DFT results

compound & space group & case & functional & remark & result \\
\hline
CoAs & Pnma & (010) surface, 5.2 Å film & r2SCAN+rVV10 & doubtful: it includes the strain energy of another functional's geometry & surface formation energy 1.55 J/m^2 \\
tetragonal MoWO6 & No. 99 & vanadium replacing W, biaxial ε∥ = -1.5% on (001), doping level 1/4 & GGA-PBE & doubtful & substitution energy E_sub 1.38 eV \\
trigonal PtSeTe & No. 156 & Sb replacing Te (SbTe), 1 out of 9 & r2SCAN meta-GGA & doubtful: it includes the strain energy of another functional's geometry & substitution energy E_sub -0.22 eV \\
rhombohedral Cd2PI & No. 160 & (11-20) facet, 4.3-Å-thick slab & GGA-PBE & doubtful: it includes the strain energy of another functional's geometry & surface formation energy 0.15 J/m^2 \\